1. In2ZrCl5F [I4mm]: r2SCAN+rVV10 shifted to the HSE06 gap direct absorption onset at α = 1 μm⁻¹ 4.01 eV, computed energy difference ΔE (absorption onset minus band gap) 0.63 eV, direct absorption onset at α = 10 μm⁻¹ 4.32 eV, direct contribution to the absorption coefficient at 589 nm 0.00 per μm, theoretical maximum power conversion efficiency of a 0.5 μm thick solar cell from direct absorption 0.1 %
2. triclinic Al2O3 [P1]: r2SCAN shifted to the HSE06 gap direct absorption onset at α = 1 μm⁻¹ 6.57 eV, computed energy difference ΔE (absorption onset minus band gap) 0.45 eV, direct absorption onset at α = 10 μm⁻¹ 7.80 eV, direct contribution to the absorption coefficient at 589 nm 0.00 per μm, theoretical maximum power conversion efficiency of a 0.5 μm thick solar cell from direct absorption 0.0 %
3. monoclinic C6H6Cl2FeN2S2 [C2/c]: r2SCAN+rVV10 shifted to the HSE06 gap direct absorption onset at α = 1 μm⁻¹ 3.13 eV, computed energy difference ΔE (absorption onset minus band gap) 0.12 eV, direct absorption onset at α = 10 μm⁻¹ 3.59 eV, direct contribution to the absorption coefficient at 589 nm 0.00 per μm, theoretical maximum power conversion efficiency of a 0.5 μm thick solar cell from direct absorption 2.2 %
4. Na3Tl3HgCl8 [R-3m]: r2SCAN+rVV10 shifted to the HSE06 gap direct absorption onset at α = 1 μm⁻¹ 3.97 eV, computed energy difference ΔE (absorption onset minus band gap) 0.40 eV, direct absorption onset at α = 10 μm⁻¹ 4.91 eV, direct contribution to the absorption coefficient at 589 nm 0.00 per μm, theoretical maximum power conversion efficiency of a 0.5 μm thick solar cell from direct absorption 0.2 %
5. monoclinic C4H10N12O8 [C2/c]: r2SCAN+rVV10 shifted to the HSE06 gap direct absorption onset at α = 1 μm⁻¹ 4.56 eV, computed energy difference ΔE (absorption onset minus band gap) 0.27 eV, direct absorption onset at α = 10 μm⁻¹ 4.57 eV, direct contribution to the absorption coefficient at 589 nm 0.00 per μm, theoretical maximum power conversion efficiency of a 0.5 μm thick solar cell from direct absorption 0.0 %
6. orthorhombic AtHLi2O [Pnma]: r2SCAN shifted to the HSE06 gap + spin-orbit coupling direct absorption onset at α = 1 μm⁻¹ 3.61 eV, computed energy difference ΔE (absorption onset minus band gap) 0.05 eV, direct absorption onset at α = 10 μm⁻¹ 4.57 eV, direct contribution to the absorption coefficient at 589 nm 0.00 per μm, theoretical maximum power conversion efficiency of a 0.5 μm thick solar cell from direct absorption 0.9 %
7. monoclinic Cu4NaO12Te2Tl3 [C2/m]: r2SCAN shifted to the HSE06 gap direct absorption onset at α = 1 μm⁻¹ 3.30 eV, computed energy difference ΔE (absorption onset minus band gap) 0.21 eV, direct absorption onset at α = 10 μm⁻¹ 3.66 eV, direct contribution to the absorption coefficient at 589 nm 0.00 per μm, theoretical maximum power conversion efficiency of a 0.5 μm thick solar cell from direct absorption 2.1 %
8. monoclinic Al4Gd3O12Y [Pm]: r2SCAN shifted to the HSE06 gap direct absorption onset at α = 1 μm⁻¹ 6.97 eV, computed energy difference ΔE (absorption onset minus band gap) 0.05 eV, direct absorption onset at α = 10 μm⁻¹ 7.05 eV, direct contribution to the absorption coefficient at 589 nm 0.00 per μm, theoretical maximum power conversion efficiency of a 0.5 μm thick solar cell from direct absorption 0.0 %